Computed values

NaLi2PS4 [#121]
functional: r2SCAN
VB1–VB2 splitting: 0.04 eV

Ag2BiS3 [#2]
functional: r2SCAN
partial DOS of Ag 4d states at E_F per eV and Ag atom: 0.28
partial DOS of Bi 6s states at E_F per eV and Bi atom: 0.054
partial DOS of Bi 6p states at E_F per eV and Bi atom: 0.083
partial DOS of S 3p states at E_F per eV and S atom: 0.55